| crystal | space group | system | method | calculated band gap [eV] | experiment |
|---|---|---|---|---|---|
| 4H-SiC | P63mc | -0.5% biaxial strain in the (10-10) plane | rSCAN | 2.61 | unstrained SiC (4H, P63mc): band gap 3.3 eV |
| W<sub>5</sub>Ru<sub>3</sub> | Pm | at the lattice parameters of W<sub>5</sub>Mo<sub>3</sub> | HSEsol | 0.00 | - |